First-principles data

PBEsol+DMFT predicts that vanadium disilicide (space group Fm-3m) has a max. long-lived d moment (PM state) of 1.060 μ_B, a largest equal-time local magnetic moment of any d shell of 2.136 μ_B and a mass enhancement m*/m of 1.841.
PBEsol+DMFT gives Ti2SiWC4 (space group P3m1) a max. long-lived d moment (PM state) of 0.072 μ_B, a largest equal-time local magnetic moment of any d shell of 1.479 μ_B and a mass enhancement m*/m of 1.036.
PBEsol+DMFT predicts that AlRuNbMg (space group F-43m) has a max. long-lived d moment (PM state) of 0.024 μ_B and a largest equal-time local magnetic moment of any d shell of 1.740 μ_B.
PBEsol+DMFT predicts that Fe4LaCaSi4 (space group P4/mmm) (lattice parameters set to CaLaFe4Ge4 values) has a max. long-lived d moment (PM state) of 0.442 μ_B, a largest equal-time local magnetic moment of any d shell of 1.746 μ_B and a mass enhancement m*/m of 1.514.
PBEsol+DMFT predicts that ordered Mn3Si0.5Ge0.5C (space group I-42m) (biaxial ε_∥ = +1%, (001) plane) has a max. long-lived d moment (PM state) of 2.094 μ_B, a largest equal-time local magnetic moment of any d shell of 2.740 μ_B and a mass enhancement m*/m of 4.015.
PBEsol+DMFT predicts that Ga2Ti2Fe (space group P4/mbm) (+3% biaxial strain in (001), no Poisson relaxation) has a max. long-lived d moment (PM state) of 1.121 μ_B, a largest equal-time local magnetic moment of any d shell of 2.114 μ_B and a mass enhancement m*/m of 2.273.
PBEsol+DMFT gives Cr2Hf3C2N3 (space group R3m) a max. long-lived d moment (PM state) of 1.658 μ_B and a largest equal-time local magnetic moment of any d shell of 2.408 μ_B.
PBEsol+DMFT predicts that Nb2WS4Se2 (space group P-6m2) has a max. long-lived d moment (PM state) of 0.248 μ_B, a largest equal-time local magnetic moment of any d shell of 1.690 μ_B and a mass enhancement m*/m of 1.147.
PBEsol+DMFT gives NbZr2ScC4 (space group Cmmm) a max. long-lived d moment (PM state) of 0.048 μ_B, a largest equal-time local magnetic moment of any d shell of 1.628 μ_B and a mass enhancement m*/m of 1.009.
PBEsol+DMFT predicts that Mn6BGe2 (space group P-62m) (+0.5% [11-20] uniaxial strain) has a max. long-lived d moment (PM state) of 2.897 μ_B and a largest equal-time local magnetic moment of any d shell of 3.213 μ_B.
PBEsol+DMFT predicts that Ga2Rh4CrAl (space group P4/mmm) (3 GPa) has a max. long-lived d moment (PM state) of 3.460 μ_B and a largest equal-time local magnetic moment of any d shell of 3.689 μ_B.
PBEsol+DMFT predicts that Cu5Rh (space group P2/m) has a max. long-lived d moment (PM state) of 0.160 μ_B, a largest equal-time local magnetic moment of any d shell of 1.146 μ_B and a mass enhancement m*/m of 1.151.
PBEsol+DMFT gives dichromium boride (space group I4/mcm) a max. long-lived d moment (PM state) of 0.212 μ_B, a largest equal-time local magnetic moment of any d shell of 1.905 μ_B and a mass enhancement m*/m of 1.243.
PBEsol+DMFT predicts that C6H8Cl6Cu2N4 (space group P-1) (remark: not the ground state) has a max. long-lived d moment (PM state) of 0.052 μ_B, a largest equal-time local magnetic moment of any d shell of 0.334 μ_B and a mass enhancement m*/m of 1.010.
PBEsol+DMFT gives Zn2CrS4 (space group Aem2) a max. long-lived d moment (PM state) of 2.059 μ_B and a largest equal-time local magnetic moment of any d shell of 2.601 μ_B.
PBEsol+DMFT predicts that VGaMn3Se8 (space group R3m) (biaxial ε_∥ = -1%, (0001) plane) has a max. long-lived d moment (PM state) of 2.220 μ_B and a largest equal-time local magnetic moment of any d shell of 2.709 μ_B.
PBEsol+DMFT predicts that CrHfZrC (space group P-6m2) (lattice parameters set to ZrWCrC values) has a max. long-lived d moment (PM state) of 0.388 μ_B, a largest equal-time local magnetic moment of any d shell of 1.933 μ_B and a mass enhancement m*/m of 1.199.
PBEsol+DMFT predicts that Sn3AgNi3 (space group Cm) has a max. long-lived d moment (PM state) of 0.057 μ_B, a largest equal-time local magnetic moment of any d shell of 0.960 μ_B and a mass enhancement m*/m of 1.220.
PBEsol+DMFT gives AgCuPt2Mn4 (space group C222) a max. long-lived d moment (PM state) of 3.683 μ_B and a largest equal-time local magnetic moment of any d shell of 3.814 μ_B.
PBEsol+DMFT gives Ni12Pd3Fe (space group P4/mmm) a max. long-lived d moment (PM state) of 2.561 μ_B and a largest equal-time local magnetic moment of any d shell of 2.779 μ_B.
PBEsol+DMFT predicts that L12 Pt3Fe (space group Pm-3m) (-0.8% [111] uniaxial strain) (remark: not the ground state) has a max. long-lived d moment (PM state) of 2.918 μ_B and a largest equal-time local magnetic moment of any d shell of 3.056 μ_B.
PBEsol+DMFT gives RuCoAs (space group F-43m) a max. long-lived d moment (PM state) of 0.370 μ_B, a largest equal-time local magnetic moment of any d shell of 1.487 μ_B and a mass enhancement m*/m of 1.488.
PBEsol+DMFT gives Ni2PtRu3 (space group P3m1) a max. long-lived d moment (PM state) of 0.381 μ_B, a largest equal-time local magnetic moment of any d shell of 1.584 μ_B and a mass enhancement m*/m of 1.749.
PBEsol+DMFT predicts that CoRu3W4 (space group I4/mmm) (lattice parameters set to Ta4Ru3Co values) has a max. long-lived d moment (PM state) of 1.204 μ_B, a largest equal-time local magnetic moment of any d shell of 1.709 μ_B and a mass enhancement m*/m of 2.257.